First-principles data

When CF$_{2}$ adsorbed on the clean Pd(111) surface (not dissociated, surface concentration 0.95E14 cm-2) is calculated with r2SCAN+rVV10, the shortest bond from adsorbate C to surface Pd is 2.00 Å and the largest change in C-F bond length on adsorption is 0.040 Å.